First-principles data

compound, space group, system, method, result
Mn2Sn3O8, P6_3mc, element: Li, r2SCAN+U, average binding energy of interstitial Li 1.57 eV; average Li intercalation voltage 1.57 V; relative volume change on filling with lithium 3.3 %; energy above competing phases after full Li insertion 66 meV atom⁻¹
Ba3WO6, Fm-3m, element: Li, HSE06, average binding energy of interstitial Li 0.41 eV; average Li intercalation voltage 0.41 V; relative volume change on filling with lithium 12.8 %; calculated E_g after Li filling 0.45 eV